Simulation summary

* monoclinic zirconia in P2_1/c, Nb–vacancy defect pair (NbZr–VO), charge +1, on the O site with 3 Zr at 2.05 to 2.16 Å, atom: Nb with 6 O at 1.90 to 2.31 Å, part of the defect: PBEsol ΔSCF on r2SCAN geometries (remark: such values missed their lab check, which had only other elements) core-level Nb 3d binding-energy shift (relative to Nb on Zr's site at charge +1) -1.39 eV